crystal	system	theory	remark	result
polar Pca2₁ phase of ZrO2 with 3.12 cat.% Sr and compensating vacancies on 1.56% of O sites	film orientation (001), biaxial strain 0%, one Zr31SrO63 SQS, switching path: uniform, polar ↔ spacer layer swap	r2SCAN	not checked against measurements	barrier height for polarization switching 43.7 meV per formula unit; relative energy of the reversed state (initial state = 0, dopants not redistributed) 19.8 meV per formula unit; switched charge density along c divided by two (Ps) 46.8 μC/cm²
polar orthorhombic (Pca21) Hf0.5Zr0.5O2 with Y on 6.25% of the cation sites, Ce on 3.12% of the cation sites and compensating vacancies on 1.56% of the O sites	stress-free, one quasi-random Zr15Hf14Y2CeO63 cell, lowest unconstrained path found for polarization reversal in 32 formula units	r2SCAN+rVV10	not checked against measurements	barrier height for polarization switching 35.5 meV per formula unit
Ge-doped polar orthorhombic Hf0.5Zr0.5O2 (Pca2₁) with Ge on 6.25% of cation sites	biaxially strained (0%) (111) film, single Hf15Zr15Ge2O64 SQS, coherent polarization reversal through the tetragonal structure	r2SCAN	not checked against measurements	barrier height for polarization switching 29.9 meV per formula unit; relative energy of the reversed state (initial state = 0, dopants not redistributed) 9.6 meV per formula unit; switched charge density along c divided by two (Ps) 41.9 μC/cm²
HfO2:(Al,Nb) in the polar Pca2₁ phase, on 12.5% and 12.5% of cation sites respectively	fully relaxed, one Hf24Al4Nb4O64 SQS, uniform shift-across (SA) switching path through Pbcm, O passing through the cation planes	HSE06 on r2SCAN+rVV10 geometries	not checked against measurements	barrier height for polarization switching 193.7 meV per formula unit